Simulation summary

Within HSE06, In-site Na (NaIn) in ordered In₀.₇₅Al₀.₂₅As (P-43m) (chemically ordered alloy) is found to have a r_min(Na–As), charge state q = 0 of 2.75 angstrom, a sodium displacement from the lattice site in the 0 charge state of 0.37 angstrom, a r_min(Na–As), charge state q = -1 of 2.71 angstrom and a sodium displacement from the lattice site in the -1 charge state of 0.34 angstrom. Na in an interstitial position (Naᵢ) in CuAu-ordered Ga₀.₅Al₀.₅As (P-4m2) (chemically ordered alloy) was studied in DD-RSH-CAM (remark: this charge state isn't settled), where its r_min(Na–As), charge state q = -1 equals 2.64 angstrom. Na on Ga's site in zinc-blende GaAs (F-43m) was studied in DD-RSH-CAM, where its r_min(Na–As), charge state q = 0 equals 2.72 angstrom, its sodium displacement from the lattice site in the 0 charge state equals 1.05 angstrom, its r_min(Na–As), charge state q = -1 equals 2.59 angstrom, its sodium displacement from the lattice site in the -1 charge state equals 0.66 angstrom, its r_min(Na–As), charge state q = -2 equals 2.53 angstrom and its sodium displacement from the lattice site in the -2 charge state equals 0.09 angstrom.